According to Hartree-Fock, MgHgZnSe3 (space group P3m1) (biaxial ε∥ = -2%, (11-20) plane) has a frequency of the lowest Γ-point optical mode (negative values denote imaginary frequencies) of 36.41 cm^-1.